Simulation summary

When the band of the O-H stretch of OH bonded to Si (the higher in wavenumber of 2 such; one mode per cell) at the reacting site after the step O-SiMe3* + Si2Cl6 → O-Si(SiCl3)Cl2* + SiMe3Cl (earlier: SiMe3(NMe2) binds at O-H and loses NMe2 as HNMe2; SiCl3 = trichlorosilyl) on OH-terminated α-cristobalite SiO2(101) with 4.9 single Si-OH groups per nm² (1.6 nm² cell) is calculated with PBEsol (remark: not checked against measurements; the product may have lower forms; rough, from few k-points), the absolute IR intensity A per cell (E ∥ surface, both directions summed) is 110 km/mol.